Crystal	Symmetry	System	Functional	Volume [A^3/atom]
Hg3Zn2S5	I-4m2	-0.5% uniaxial strain along [001]	GGA-PBEsol	23